triclinic CdAuO2 (P-1, No. 2) / r²SCAN / nearest neighbours (Au–O): 2.00 Å / nearest neighbours (Cd–O): 2.21 Å
hexagonal Ca6CuSb2 (P-62m, No. 189) / r2SCAN+rVV10 / nearest neighbours (Ca–Cu): 3.05 Å / nearest neighbours (Ca–Sb): 3.18 Å